crystal & symmetry & system & theory & result \\
\hline
C15 ScAl$_2$ & Fd-3m & neutral vacancy on the Al sublattice, in the scandium-rich limit, using a cell of 24 atoms & MACE-MPA-0 (machine-learned potential) & formation energy E$_f$ 0.79 eV \\
Co4Ni & Immm & (010) surface, 3.5 Å film & PBEsol & work function φ 4.83 eV \\
CaTiGeO$_5$ & C2/c & Ge-site Bi, 1/4 substitution & HSE06 & calculated largest spacing between adjacent energy levels near the Fermi level 1.502 eV; calculated electronic gap between occupied and empty levels 1.417 eV; net spin magnetic moment per cell 1 μB; maximum site-projected spin moment 0.310 μB \\
Y$_6$Cu$_6$Te$_2$Se & P-62m & - & PBEsol & calculated band gap 0.00 eV \\